Computed values

- antifluorite Li2O(111) on a hexagonal MoSe2(0001) substrate: r2SCAN+rVV10 work of separation 0.38 J/m², shortest distance across 3.12 Å, interface dipole -0.65 eV
- Si in place of Ga at the interface of ErAs(001) on GaAs(001), ending in As, 1.56×10¹⁴ per cm²: DFT-HSE06 (remark: a nearly equal site gives another shift; the Fermi level reaches a band edge; a coarse k-mesh; a lone dopant may differ; an idealized interface; the same calculation in r2SCAN failed its lab check on Si and Ge) shift of the electron barrier (doped less clean) -0.59 eV
- ScNiGa2 on AlGaAs2(001): DFT-r2SCAN interface energy 0.46 J/m²
- I-42d AgAlSe2(101) on P-4m2 AlInAs2(100) [zincblende (110)]: r2SCAN+rVV10 work of separation 0.65 J/m², shortest distance across 2.43 Å, interface dipole 0.05 eV